DFT results

DFT (PBE) run on rock-salt HfC, (001) biaxial strain, ε = -1% finished: mean atomic volume = 12.4 Å³ per atom
DFT (PBE) run on trigonal Sr₃CdNb₂O₉ (P3̄m1) (remark: doubtful) finished: hole eff. mass (directional harmonic avg.) = 1.146 m0
HSE03 run on GeSb₂STe₃, atomically thin sheet, uniaxial strain of +3% in the sheet plane, transverse to the shortest primitive vector (remark: doubtful) finished: ionization energy = 5.38 eV
SevenNet-0 (machine-learned potential) run on Ca2BeF6 (Immm) finished: lowest optical phonon frequency at Γ (imaginary shown as negative) = -254.4 cm^-1
PBE+D3(BJ) run on trigonal HfTa₂S₅Se (P3m1) finished: E_f = -1.26 eV per atom
DFT (PBEsol) run on GaTaC2 (P63mc) finished: E_f = 0.32 eV per atom
mBJ run on cubic perovskite CaSnO₃ finished: conduction-band effective mass = 0.28 m0
DFT (PBE) run on orthorhombic MgSiN₂, -2% [100] uniaxial strain finished: hole eff. mass (directional harmonic avg.) = 1.450 m0, strain energy Es = 3.345 meV atom⁻¹, uniaxial stress (tension positive) = -4.748 GPa
optB88-vdW run on monoclinic SnTiS₂Te₂ (Pm) finished: E_f = -0.68 eV per atom
PET-OMat-S (machine-learned potential) run on orthorhombic MnFe₂Ni₉ (Cmmm) finished: mean atomic volume = 11.1 Å³ per atom
PET-OMAD-S (machine-learned potential) run on defect chalcopyrite ZnIn₂Se₄, (001) biaxial strain, ε = -2% (remark: without LO-TO splitting) finished: highest-frequency Γ mode without LO–TO splitting = 221 cm^-1
WC run on cubic TaB (Fm3̄m) finished: theoretical VBM–CBM gap = 0.00 eV; vs lab value: TaB (Cmcm): band gap = 0 eV (a metal, no gap)
DFT (PBE) run on In2ScAlN4 (Pm) finished: hole eff. mass (directional harmonic avg.) = 0.465 m0
DFT (PBEsol) run on Sn3SiO8 (P2/m), at 10 GPa finished: mean atomic volume = 10.6 Å³ per atom
PET-OMat-S (machine-learned potential) run on zinc-blende ZnS, (111) biaxial strain, ε = +0.5% finished: strain energy Es = 0.484 meV atom⁻¹, half-trace of the in-plane stress tensor (compression negative) = 0.744 GPa
DFT-LDA run on SnGeO4 (Cmmm) finished: theoretical smallest direct gap = 0.873 eV